1. Ti3W2O12 [Pbcn, no. 60]: r²SCAN ΔEf -2.7 eV/atom
2. Y4FeZn [C2/c, no. 15]: r²SCAN compression modulus 47 GPa
3. In2Ta3S6 [R32, no. 155]: r²SCAN average Bader charge of In 0.64 e, average Bader charge of Ta 1.71 e, average Bader charge of S -1.07 e
4. Y2Nb2GeSi [P4mm]: r²SCAN yttrium 4d density of states at the Fermi energy per eV per yttrium atom 0.39, niobium 4d density of states at the Fermi energy per eV per niobium atom 0.47, germanium 4s density of states at the Fermi energy per eV per germanium atom 0.004, germanium 4p density of states at the Fermi energy per eV per germanium atom 0.088, silicon 3p density of states at the Fermi energy per eV per silicon atom 0.077
5. FePd6Pt2 [P42/mnm]: r²SCAN ρλ product along the least favorable axis 11.7 ×10⁻¹⁶ Ω m², spin polarization of the current 32 %
6. RhInGa3 [P1, no. 1]: r²SCAN Rh 4d electron count per atom (filled states) 8.4, Rh 4d-band center vs. EF (occupied states) -3.15 eV, In 5s electron count per atom (filled states) 1.1, In 5s-band center vs. EF (occupied states) -5.44 eV, In 5p electron count per atom (filled states) 1.8, In 5p-band center vs. EF (occupied states) -3.46 eV
7. ScNi4 [C2/m, no. 12]: r²SCAN average Bader charge of Sc 1.62 e, average Bader charge of Ni -0.40 e
8. RaThN2 [P63/mmc, no. 194]: r²SCAN ΔEf -1.3 eV/atom
9. Y7O6F9 [C2, no. 5]: r²SCAN effective mass of holes in the b direction 0.77 m₀, mh* (∥ c) 17 m₀
10. MnRh2Ir8 [C2/m, no. 12], Mössbauer signal from 193Ir nuclei: r²SCAN mean isomer shift δ with respect to metallic iridium 0.32 mm/s
11. Bi2ScGaO6 [P21/c, no. 14]: HSE06 calculated Eg^dir 4.06 eV, calculated band gap including spin-orbit coupling 3.31 eV, calculated lowest direct energy gap with spin–orbit effects 3.45 eV
12. Sc2AlCrS6 [R3, no. 146]: r²SCAN average on-site plus induced spin moment μs per Cr 3 μB
13. TlLaTiO4 [P4/nmm, no. 129]: r2SCAN+rVV10 zz component of the Tl electric-field-gradient tensor in its principal axis system 11.6 ×10²¹ V/m², η of the EFG at Tl 0.00, zz component of the La electric-field-gradient tensor in its principal axis system -14.3 ×10²¹ V/m², η of the EFG at La 0.00, modulus of the lanthanum nuclear quadrupole coupling e²Qq/h 71.1 MHz, highest La NQR frequency 15.2 MHz
14. ZrSnSb [P4/nmm, no. 129]: r²SCAN zirconium 4d density of states at the Fermi energy per eV per zirconium atom 0.57, tin 5s density of states at the Fermi energy per eV per tin atom 0.026, tin 5p density of states at the Fermi energy per eV per tin atom 0.19, antimony 5s density of states at the Fermi energy per eV per antimony atom 0.010, antimony 5p density of states at the Fermi energy per eV per antimony atom 0.27
15. Ti5MnFe6 [Immm, no. 71]: r²SCAN ΔEf -0.1 eV/atom
16. La2MnAgN [P4/mmm, no. 123]: r²SCAN average interband ε₂ between 800 and 2500 nm 25
17. BiCu3Ni4O12 [Im-3, no. 204]: r2SCAN+U compression modulus 201 GPa
18. La3Mg5 [Im-3m]: r²SCAN ΔEf -0.1 eV/atom
19. FrNpBr6 [R-3m, no. 166]: r2SCAN+U Bader volume averaged over Fr sites 45.2 Å³, Bader volume averaged over Np sites 18.5 Å³, Bader volume averaged over Br sites 42.1 Å³
20. CsZn2NpCl8 [R-3]: HSE06 calculated VBM–CBM gap 3.9 eV
21. Dy3Si3O10F [P21/c, no. 14]: r²SCAN (remark: 4f levels left out) ΔE_hull 0.0 meV atom⁻¹, density ρ 5.94 g/cm3
22. Tb5Si3C [P63/mcm]: r²SCAN absorption cross section per unit volume of a small sphere in water from 400 to 700 nm 16 μm²/μm³, absorption cross section per unit volume of a small sphere in water from 700 to 1350 nm 6.6 μm²/μm³
23. Ag3BiBr2Cl6 [C2/m, no. 12]: r2SCAN+rVV10 calculated band gap including spin-orbit coupling 0.00 eV
24. LiAc2SbS6 [P21/c, no. 14]: r²SCAN cell volume per atom 24 A^3/atom
25. Y8Sn5Bi [I-4, no. 82]: r²SCAN Bader volume averaged over Y sites 18.3 Å³, Bader volume averaged over Sn sites 42.7 Å³, Bader volume averaged over Bi sites 43.4 Å³
26. Y4NiSe2S [P2/m]: r²SCAN zz component of the Ni electric-field-gradient tensor in its principal axis system -4.55 ×10²¹ V/m², η of the EFG at Ni 0.72, modulus of the nickel nuclear quadrupole coupling e²Qq/h 17.8 MHz, highest Ni NQR frequency 9.66 MHz, zz component of the S electric-field-gradient tensor in its principal axis system -1.01 ×10²¹ V/m², η of the EFG at S 0.78
27. Y2PtCu [Pmc21, no. 26]: r²SCAN zz component of the Cu electric-field-gradient tensor in its principal axis system -4.26 ×10²¹ V/m², η of the EFG at Cu 0.75, modulus of the copper nuclear quadrupole coupling e²Qq/h 22.6 MHz, highest Cu NQR frequency 12.3 MHz
28. LaCuAsF [P4/nmm, no. 129]: HSE06 calculated VBM–CBM gap 0.0 eV
29. MgZr2Pd2Zn2 [C2/m]: r²SCAN R at λ = 450 nm 49 %, R at λ = 550 nm 55 %, R at λ = 633 nm 58 %, R at λ = 650 nm 58 %
30. Y4HfZn5 [P4/mmm, no. 123]: r²SCAN absorption cross section per unit volume of a small sphere in water from 400 to 700 nm 15 μm²/μm³, absorption cross section per unit volume of a small sphere in water from 700 to 1350 nm 6.0 μm²/μm³
31. ZrNiBi [F-43m]: r²SCAN intraband plasma frequency 4.24 eV, rms Fermi velocity ⟨v_F²⟩^(1/2) 4.51 ×10⁵ m/s, ρλ 13.0 ×10⁻¹⁶ Ω m²
32. GdRhCl6 [C2, no. 5]: r2SCAN+rVV10 hole mass mh along the layers 4.3 m₀, hole DOS effective mass 4.4 m₀, effective valence band density of states (300 K) 2.3e+20 cm^-3, valence-band separation Ev1 − Ev2 within the VBM spin channel 0.15 eV, energy separation between the spin-up and spin-down valence-band maxima 0.03 eV